Calculated properties

At the r2SCAN level, GeS2 (space group I-42d) shows a mean linear CTE at 300 K of 11.5 ppm/°C, a mean α<sub>L</sub> (300–1000 K) of 12.2 ppm/°C, a coefficient of thermal expansion at 300 K in the full quasiharmonic approximation of 11.9 ppm/°C, an average Gruneisen parameter at 300 K of 0.50, a rate of pressure rise with temperature at constant volume at 300 K of 0.75 MPa/K and a zero-point volume expansion of 0.51 % of volume. Experiment gives GeS2 (amorphous) a linear thermal expansion coefficient of 14 10⁻⁶/K (293 K).

At the r2SCAN level, La2Ti2O5Se2 (space group C2/m) (at 300 K) shows a median speed of the phonons responsible for heat conduction along the easiest heat-flow direction of 2.2 km s⁻¹ and a median phonon lifetime (heat-carrying modes, κ<sub>max</sub> direction) of 4.3 ps.

At the HSE06 with spin–orbit coupling level, free carriers (electrons) in Ag<sub>6</sub>SeSF<sub>2</sub> (space group P1, triclinic) shows a peak τ-scaled power factor σS²/τ at 300 K of 4.1 ×10¹⁰ W/(m K² s), a peak τ-scaled power factor σS²/τ at 600 K of 13 ×10¹⁰ W/(m K² s) and a peak τ-scaled power factor σS²/τ at 900 K of 23 ×10¹⁰ W/(m K² s).

According to r²SCAN+rVV10, Ba<sub>2</sub>OI<sub>2</sub> (space group Ibam, orthorhombic) (at a temperature of 300 K) has a third-order anharmonic force in classically sampled thermal configurations as a percent of the harmonic force of 21, a 4ph percentage of the scattering rate of heat-carrying modes of 12 and a percentage of lattice thermal conductivity from wave-like tunnelling of 12.